Calculated properties

| Compound | Case | Method | Harmonic mean of the directional hole effective masses [mₑ] | E_strained − E_unstrained [meV/atom] | Mean in-plane stress (negative in compression) [GPa] |
|---|---|---|---|---|---|
| wurtzite BN | +1.6% biaxial (11-20) strain at constant perpendicular cell length | DFT-PBEsol | 0.685 | 9.501 | 15.81 |